Simulation summary

- the 180° domain wall on (110) in tetragonal BaTiO3, at -2% biaxial strain across the polar axis: HSE06 on r2SCAN+rVV10 geometries (remark: not checked against measurements) calculated bandgap (of a single domain, on the supercell's k-mesh) 3.44 eV, calculated bandgap (with the walls, on the supercell's k-mesh) 3.42 eV, VBM shift relative to a single domain 0.01 eV, CBM relative to the single-domain CBM -0.01 eV
- single-layer CuInP2S6 with the CuInP2S6 structure, under -1% biaxial strain, relaxed from a polar initial structure, polarization up: PBEsol with spin-orbit coupling (remark: not checked against measurements) calculated bandgap 1.76 eV
- HfO2 in the tetragonal P42/nmc structure with Nd replacing 12.5% of the cations, charge-balanced by vacancies on 3.12% of the O sites, 0 GPa, Hf28Nd4O62 quasirandom supercell, single configuration: PBEsol (remark: not checked against measurements; the tetragonal cell is distorted, and is tetragonal only on average; 4f levels left out) calculated bandgap (counting any defect levels) 4.13 eV
- rutile TiO2 with 1 B_Ti and 1 H_i per 8-f.u. cell, energetically preferred among sampled configurations, mechanically free, P1 structure: r2SCAN+rVV10 (remark: not checked against measurements) calculated bandgap 2.53 eV
- polar orthorhombic (Pca21) ZrO2 with Y on 6.25% of the cation sites and compensating vacancies on 1.56% of the O sites, with the dopants filling adjacent cation planes in turn, normal to the polar phase's b axis, Zr30Y2O63 supercell, zero stress: HSE06 (remark: not checked against measurements) calculated bandgap (counting any defect levels) 4.98 eV
- wurtzite-structure GaN with 8.33% of its cation sites occupied by B, (0001) thin film, -1% epitaxial strain, one Ga44B4N48 SQS supercell, lowest unconstrained path found for ferroelectric switching of 48 f.u.: HSE06 on r2SCAN+rVV10 geometries calculated bandgap (at the transition state) 3.22 eV
- anti-aligned HfS2 bilayer in the AbC AcB registry, compressed along the stacking direction at 2 GPa, stacking written bottom first, anions in caps: r2SCAN+rVV10 (remark: not checked against measurements) calculated bandgap 1.56 eV
- ZrO2 with the monoclinic P21/c structure, Ba acceptors on 3.12% of the cation sublattice, O-site vacancies (1.56%) providing charge compensation, εxx = εyy = +1% referred to the polar phase's (111) plane, this phase's own lowest-energy orientation, one SQS realization, Zr31BaO63: r2SCAN (remark: not checked against measurements) calculated bandgap (counting any defect levels) 4.26 eV
- bulk ferroelectric Hf0.5Zr0.5O2 (Pca2_1), ordered alloy, at +1% biaxial strain in its (111) plane: PBEsol on r2SCAN+rVV10 geometries (remark: not checked against measurements) calculated bandgap 4.01 eV
- TiO2 in its rutile form, (110)-oriented film under -2% biaxial strain, space group Imma: DD-PBE0 on r2SCAN+rVV10 geometries (remark: not checked against measurements) calculated bandgap 3.14 eV
- tetragonal (P42/nmc) ZrO2 with Ge on 12.5% of the cation sites, with the dopants filling adjacent cation planes in turn, normal to the polar phase's c axis, stress-free, Zr28Ge4O64 cell: HSE06 on r2SCAN+rVV10 geometries (remark: not checked against measurements) calculated bandgap (counting any defect levels) 5.77 eV
- a (111) superlattice of perovskite SrTiO3 and SrSnO3, 3 and 1 cation planes in turn, stress-free, space group C2/m: DD-PBE0 on r2SCAN+rVV10 geometries (remark: not checked against measurements) calculated bandgap 4.08 eV
- sodium- and gallium-codoped wurtzite ZnO, with 16.7% and 16.7% of cation sites occupied, respectively, 0 GPa, Zn32Na8Ga8O48 quasirandom supercell, single configuration: PBEsol (remark: the same calculation in HSE06 missed its lab check) calculated bandgap (counting any defect levels) 0.27 eV
- layered hexagonal Al0.67Sc0.33N alloyed with Mg and Ti (2.08% and 2.08% of the cation sublattice, respectively), flat layers imposed, 0 GPa, Al30Sc16TiMgN48 quasirandom supercell, single configuration: HSE06 on r2SCAN+rVV10 geometries (remark: this method missed its lab check) calculated bandgap (counting any defect levels) 2.68 eV
- P21/c ZrO2 with 6.25% of the cations replaced by Ce, εxx = εyy = +2% referred to the polar phase's (111) plane, this phase's own lowest-energy orientation, one SQS realization, Zr30Ce2O64: PBEsol (remark: not checked against measurements) calculated bandgap (counting any defect levels) 2.31 eV
- P42/nmc-phase HfO2 with 12.5% Mo cation substitution compensated by vacancies on 6.25% of the cation sites, 0 GPa, Hf26Mo4O64 quasirandom supercell, single configuration: HSE06 on r2SCAN+rVV10 geometries (remark: not checked against measurements; the tetragonal cell is distorted, and is tetragonal only on average) calculated bandgap (counting any defect levels) 3.43 eV
- calcium- and titanium-codoped wurtzite AlN, with 4.17% and 4.17% of cation sites occupied, respectively, 0 GPa, Al44Ca2Ti2N48 quasirandom supercell, single configuration: r2SCAN (remark: the same calculation in HSE06 missed its lab check) calculated bandgap (counting any defect levels) 3.00 eV
- Ce-substituted HfO2 with the tetragonal P42/nmc structure and an Ce cation fraction of 25%, 0 GPa, Hf24Ce8O64 quasirandom supercell, single configuration: HSE06 (remark: not checked against measurements; the tetragonal cell is distorted, and is tetragonal only on average) calculated bandgap (counting any defect levels) 3.88 eV
- wurtzite-structure GaN with 33.3% of its cation sites occupied by In, (0001)-oriented film at -2% epitaxial strain, biaxial, one Ga32In16N48 special quasirandom structure, uniform switching through the hexagonal layered (h-BN-type) phase: HSE06 on r2SCAN+rVV10 geometries calculated bandgap (at the transition state) 2.22 eV
- rock salt Ga0.75Sc0.25N with In on 4.17% of the cation sites, stress-free, one quasi-random Ga34Sc12In2N48 cell: HSE06 on r2SCAN+rVV10 geometries (remark: this method missed its lab check) calculated bandgap (counting any defect levels) 2.60 eV
- wurtzite Al0.67Sc0.33N in which Zn replaces 18.8% of the cations and 6.25% of the N sites are left vacant for charge compensation, 0 GPa, Al23Sc16Zn9N45 quasirandom supercell, single configuration: HSE06 on r2SCAN+rVV10 geometries (remark: this method missed its lab check) calculated bandgap (counting any defect levels) 2.16 eV
- P21/c ZrO2 with 12.5% of the cations replaced by Ti, εxx = εyy = -2% referred to the polar phase's (001) plane, this phase's own lowest-energy orientation, one SQS realization, Zr28Ti4O64: r2SCAN+rVV10 (remark: not checked against measurements) calculated bandgap (counting any defect levels) 3.50 eV
- rhombohedral-stacked WSe2 bilayer in the AbA BcB configuration, site order: bottom to top, uppercase = anion: HSE06 on r2SCAN+rVV10 geometries (remark: not checked against measurements) calculated bandgap 1.93 eV
- polar orthorhombic HfO2 (space group 29) with a cation-site Si fraction of 6.25%, (001) film, biaxial strain ε = -3%, one quasi-random cation arrangement in a Hf30Si2O64 cell: HSE06 on r2SCAN+rVV10 geometries (remark: not checked against measurements) calculated bandgap (counting any defect levels) 5.93 eV